r2SCAN predicts that Ga2O3 [R-3c] (corundum prototype, shear system (0001)[1-100], all other strains free to relax) has a distance between the Ga-O neighbours that the load stretches most (at 14.9% shear strain) of 2.360 Å, a distance between the Ga-O neighbours that the load stretches most (at 15.8% shear strain) of 2.386 Å, a distance between the Ga-O neighbours that the load stretches most (at 17.5% shear strain) of 2.442 Å, a distance between the Ga-O neighbours that the load stretches most (at 21% shear strain) of 2.564 Å, a distance between the Ga-O neighbours that the load stretches most (at 24.5% shear strain) of 2.692 Å and a distance between the Ga-O neighbours that the load stretches most (at 28% shear strain) of 2.826 Å.